We ran HSE06@PBE on ordered WS1.5Se0.5 in P21/m and found that its calculated band gap is 1.40 eV.
We ran DFT (r2SCAN) on a neutral tin-site vacancy (V_Sn) in Ru2InSn in P4/mmm (simulation box of 32 atoms) and found that its mean outward shift of the defect site's first shell of neighbours is 0.059 Å and its largest shift of a host atom is 0.111 Å.
We ran hybrid DFT (HSE06) on Zr substituting for Ni in wolframite-type NiMoO4 in P2/c (1 in 4) (remark: not the ground state; doubtful: it includes the strain energy of another functional's geometry) and found that its substitution energy is -4.72 eV.
When Ag substituting for Cu (site 1 of 2) in Cu3SbSe4 in I-42m (1 in 12) is calculated with r²SCAN+SOC, the substitution energy is 0.28 eV.
We ran r²SCAN+D3(BJ) on a sulfur substitutional on selenium (S_Se) (6-fold site) in As8Se3 in R-3m (1 of 12 replaced) and found that its lattice constant a is 3.737 Å, its lattice constant c is 61.12 Å, its mean distance from the doped site to its 6 nearest neighbours is 2.730 Å and its change in volume per atom is -0.331 %.
We ran DFT (PBEsol) on the Zr3Ag5 (110) surface in P4/mmm (9.4 Å thick film) and found that its surface energy is 1.41 J/m².
When W2CoPt5 in Amm2 is calculated with MACE-MPA-0 (machine-learned potential), the transverse speed of sound in a polycrystal is 2.387 km/s and the elastic Debye temperature is 323.8 K.
We ran DFT (r2SCAN) on a sodium substitutional on titanium (Na_Ti) (3-fold site) in Ti3AlC2 MAX phase (1 of 24 replaced) and found that its lattice constant a is 3.074 Å, its lattice constant c is 18.82 Å, its mean distance from the doped site to its 3 nearest neighbours is 2.344 Å and its change in volume per atom is 1.331 %.
When C substituting for N (site 2 of 2) in Hf4CrN3 in P63/mmc (16.7% C) is calculated with AM05 (remark: doubtful), the net spin moment of the cell is 4.264 μB.
When the HfNbN2 (010) surface in Pbcm (10.5 Å thick film) is calculated with HISS+SOC, the density of states within about 0.2 eV of the Fermi level is 0.207 states/eV per atom.
We ran r²SCAN+rVV10 on the Ni7GaP2 (100) surface in I4/mmm (7.2 Å thick film) and found that its calculated band gap is 0.00 eV.
When D019 Co3Pt is calculated with DFT (r2SCAN), the density of states within about 0.4 eV of the Fermi level is 0.638 states/eV per atom, the spin polarisation near the Fermi level is -59.75 % and the largest spin moment on one atom is 2.023 μB.
When Ta2CoIrGe2 in Cmm2 is calculated with MACE-MPA-0 (machine-learned potential), the transverse speed of sound in a polycrystal is 1.986 km/s and the elastic Debye temperature is 256.5 K.
We ran rVV10 on a 2D slab of Bi3Sb3S4Te5 in P1 (1-layer) and found that its mean electron mass is 0.12 electron masses.
We ran TM on a gallium substitutional on tin (Ga_Sn) in Mg3Au4Sn in Im-3m (1 of 4 replaced) (remark: doubtful: it includes the strain energy of another functional's geometry) and found that its substitution energy is -0.28 eV.
When Fe2CoNi4 in I4/mmm is calculated with DFT (PBEsol), the lattice constant a is 2.459 Å and the lattice constant c is 24.51 Å.
When a neutral H interstitial in LuSBr in Pmmn (24-atom cell) is calculated with HSEsol, the calculated widest gap near the Fermi level is 1.417 eV, the calculated gap between filled and empty levels is 1.350 eV, the net spin moment of the cell is 1 μB and the largest spin moment on one atom is 0.406 μB.
When Sr2NiO3Cl in P4/nmm is calculated with MACE-MPA-0 (machine-learned potential), the volume is 16.4 Å³ per atom.
We ran optB88-vdW on a gallium substitutional on zinc (Ga_Zn) in Sr4Zn in Pm-3m (1 of 8 replaced) and found that its substitution energy is -0.28 eV.
When the ordered Cd0.8Zn0.2S (11-20) surface in R3m (8.1 Å thick film) is calculated with mBEEF, the electron affinity is 4.09 eV.
We ran DFT (r2SCAN) on a silicon substitutional on platinum (Si_Pt) in Pt3Al in Pm-3m (16.7% Si doping) and found that its mean distance from the doped site to its 12 nearest neighbours is 2.741 Å and its change in volume per atom is -1.206 %.
We ran DFT (r2SCAN) on KFeAs in P4/nmm (remark: doubtful: it includes the strain energy of another functional's geometry) and found that its energy of formation is -0.17 eV per atom.
We ran DFT (r2SCAN) on neutral antisite calcium on the magnesium sublattice (Ca_Mg) (site 1 of 2) in Ca5Mg4Y in P4/mmm (simulation box of 40 atoms) and found that its density of states within about 0.4 eV of the Fermi level is 1.021 states/eV per atom.
We ran hybrid DFT (HSE06) on a magnesium substitutional on zinc (Mg_Zn) (site 1 of 3) in Hg2Zn3Se3Te2 in Cm (1 of 9 replaced) (remark: doubtful: it includes the strain energy of another functional's geometry) and found that its substitution energy is -0.79 eV.
When the (100) surface of MgY2Ga2 in P4/mbm (7.3 Å film) is calculated with DFT (r2SCAN), the mean distance to the nearest neighbour is 2.839 Å, the distance between the film's outermost nuclei is 6.100 Å and the shortest distance between two atoms is 2.637 Å.
We ran DFT (PBEsol) on Cu2In5GaP4S4 in I-42m and found that its volume is 22.3 Å³ per atom.
We ran optPBE-vdW on the Ti3MoCo2Si3 (010) surface in Amm2 (10.7 Å thick film) (remark: doubtful: it includes the strain energy of another functional's geometry) and found that its surface energy is 2.60 J/m².
We ran DFT (PBEsol) on a (11-20)-oriented film of LiZrSe2 (thickness ≈ 11 Å, S substituted for the outermost Se) and found that its mean distance to the nearest neighbour is 2.551 Å, its height between the outermost atoms is 9.273 Å and its distance from a replaced site to the nearest atom of the rest of the film is 2.444 Å.
When a (110)-oriented film of Ni4Zn (thickness ≈ 12 Å, indexed as {210} in the underlying cubic cell, Cu substituted for the outermost Ni) is calculated with DFT (PBEsol), the net moment is 0.18 μB per atom.
We ran r²SCAN+D3(BJ) on KPb2C2O6F in P63/mmc and found that its mean electron mass is 0.57 electron masses.
We ran BLYP on a neutral Al interstitial in Mg3Ag12Al in P4/mmm (32-atom cell, from the pure elements) (remark: doubtful: it includes the strain energy of another functional's geometry) and found that its defect formation energy is 3.59 eV.
When a neutral chlorine-site vacancy (V_Cl) in Cs2KRhCl6 in Fm-3m (40-atom cell, μi = μi(pure element)) is calculated with r²SCAN+D3(BJ), the defect formation energy is 2.56 eV.